formula & space group & method & result \\
\hline
BaAuAl2Ge & I4mm & GGA-PBEsol & lowest Γ-point phonon frequency excluding acoustic modes (imaginary reported as negative) 83.17 1/cm; phonon contribution to the basal-plane electrical resistivity at room temperature 19.91 μΩ-cm; phonon-limited resistivity along the c axis at room temperature 69.56 μΩ-cm; e-ph coupling constant 0.342; electronic MFP λe (T = 300 K) 9.581 nm \\
TaNiSi4 & R-3m & PET-OMAD-S (machine-learned potential) & lowest Γ-point phonon frequency excluding acoustic modes (imaginary reported as negative) 124.2 1/cm \\
Ca2P2O7 & C2/m & r²SCAN & lowest Γ-point phonon frequency excluding acoustic modes (imaginary reported as negative) 90.65 1/cm \\
CdSnS2 & P4/mmm & GGA-PBEsol & lowest Γ-point phonon frequency excluding acoustic modes (imaginary reported as negative) 51.65 1/cm \\